Calculated properties

[DFT (LDA)] V7Cr in I4/mmm, +1.5% biaxial strain in the (001) plane: computed band gap = 0.0 eV
[r²SCAN+D3(BJ)-ATM] MgY2ZrN4 in #121: computed band gap = 2.3 eV